Computed values

According to binary-encounter-Bethe (BEB) theory on G0W0 levels//ωB97X-D3(BJ), gaseous BF3(SMe2) (name: (dimethyl sulfide)trifluoroboron) (remark: not checked against measurements) has a total ionization cross section at an incident electron energy of 12 eV of 0.128 Å², a total ionization cross section at an incident electron energy of 15 eV of 0.708 Å², a total ionization cross section at an incident electron energy of 20 eV of 3.25 Å², a total ionization cross section at an incident electron energy of 30 eV of 7.91 Å², a total ionization cross section at an incident electron energy of 50 eV of 12.4 Å² and a total ionization cross section at an incident electron energy of 70 eV of 13.8 Å².
According to RPBE//rev-vdW-DF2, the reaction Ru(Me-amd)2(CO)2* → Ru(Me-amd)2(CO)* + CO* on Ru(0001) precovered with 23.9 B per nm² (1.59 nm² cell, Me-amd: N,N'-dimethylacetamidinate) (remark: the surface itself rearranges; the barrier may be too high, as the path starts above the reactants' lowest state; the search may have missed a lower arrangement of the layer) has a transition-state energy relative to the adsorbed reactant of 3.70 eV.
At the HSE level, N on O's site next to W on Hf's site in HfZrO4 (Pc) (polar orthorhombic phase, Hf and Zr in alternate (001) planes, charge 0, spin 1/2, on the O site with 2 Hf and 1 Zr at a mean 2.11 Å, about C1 symmetry, nucleus: O with 1 W at 2.09 Å, 2 Zr at 2.14 to 2.28 Å and 1 Hf at 2.38 Å, 2.09 Å from the atom with the most spin) shows a Fermi contact hyperfine coupling a_iso of ¹⁷O of -1.26 MHz, a ¹⁷O dipolar hyperfine coupling T (A∥ = a_iso + 2T) of -4.19 MHz, a ¹⁷O quadrupole coupling constant of -2.22 MHz, a nuclear quadrupole coupling asymmetry η of 0.59, a net unpaired spin inside the atomic Voronoi polyhedron of 0.031 electrons and a p-projected spin magnetization within the atom's PAW sphere of 0.008 electrons.
According to DD-r2SCAN, Mn on Y's site in cubic Y2O3 (Ia-3) (on the Y site with 6 O neighbours at a mean 2.28 Å, net spin 3 μB at charge +1 and 4 μB at charge 0) has a (+1/0) defect level above the top of the valence band of 2.37 eV and a donor ionization energy (+1/0) of 4.44 eV.